formula & space group & case & theory & remark & surface energy σ [J m⁻²] & observed \\
\hline
(110) Ge1 Ni2 Si1 surface & Pmm2 & slab thickness = 4.6 Å & DFT (r2SCAN) & doubtful: it includes the strain energy of another functional's geometry & 0.9 & - \\
LaSn2 & Cmmm & (100) surface, 6.8 Å film & DFT-PBEsol & - & 1.0 & - \\
Ge3C & R3m & (11-20) surface, 5.5 Å film & PET-OMat-S (machine-learned potential) & - & 0.6 & - \\
(11$\bar{2}$0) S1 Te1 Zn2 surface & P3m1 & slab thickness = 4.0 Å & PET-MAD-S 1.6 (machine-learned potential) & - & 0.2 & - \\
(110) B1 strontium sulfide surface & - & slab thickness = 16.9 Å & DFT (r2SCAN) & - & 0.9 & - \\
Ru2Cu3Al5 & C2/m & (100) surface, 6.1 Å film & DFT (r2SCAN) & - & 2.2 & - \\
ditantalum silicide (Ta$_2$Si) & I4/mcm & (101) surface, slab thickness = 5.9 Å & DFT (LDA) & doubtful: it includes the strain energy of another functional's geometry & 3.1 & - \\
Mg3ZnO4 & P4/mmm & (110) surface, 10.6 Å film & DFT (LDA) & doubtful: it includes the strain energy of another functional's geometry & 1.1 & - \\
(111) AuCu3-type LaPd$_3$ surface & - & slab thickness = 12.2 Å & SevenNet-0 (machine-learned potential) & - & 0.9 & - \\
(100) Al2 In1 P3 surface & I$\bar{4}$m2 & slab thickness = 7.9 Å & rVV10 & doubtful: it includes the strain energy of another functional's geometry & 1.0 & - \\
Ba2YNbO6 & Fm-3m & (110) surface, 6.0 Å film & LAK & doubtful: it includes the strain energy of another functional's geometry & 1.4 & - \\
(100) Au3 In1 surface & Pmmn & slab thickness = 9.4 Å & DFT-PBEsol & - & 0.9 & - \\
(100) Ag1 Cu2 Sn1 surface & Pmn2$_1$ & slab thickness = 8.9 Å & revPBE & doubtful: it includes the strain energy of another functional's geometry & 0.6 & - \\
(110) Al2 Co1 Cu1 surface & P4/mmm & slab thickness = 6.1 Å & PET-OMat-S (machine-learned potential) & - & 1.5 & - \\
nickel (Ni) & - & (001) surface, slab thickness = 10.4 Å & DFT-PBEsol & - & 2.6 & Ni (Fm-3m): mean surface energy 2.28 J/m² (crystal-vapor) \\
boron nitride (BN) & F$\bar{4}$3m & (110) surface, slab thickness = 3.8 Å & non-SCC DFTB+LJ (tight binding) & - & 2.0 & - \\